First-principles data

CH₃NH₂ on the mixed nitrogen/titanium-terminated TiN (100) surface; detailed balance with unit sticking on optB88-vdW//rev-vdW-DF2 (remark: the same calculation in rev-vdW-DF2 missed its lab check on binding energies); log10 of the desorption rate constant in s⁻¹ at 200 °C 6.0; log10 of the desorption rate constant in s⁻¹ at 300 °C 7.8; log10 of the desorption rate constant in s⁻¹ at 400 °C 9.0
MoOCl₃ surface species on tetragonal MoSi₂(110) with Mo and Si in the outermost layer; detailed balance with unit sticking on optB88-vdW//rev-vdW-DF2 (remark: the same calculation in rev-vdW-DF2 missed its lab check on binding energies); log10 of the desorption rate constant in s⁻¹ at 200 °C -28.3; log10 of the desorption rate constant in s⁻¹ at 300 °C -20.0; log10 of the desorption rate constant in s⁻¹ at 400 °C -14.2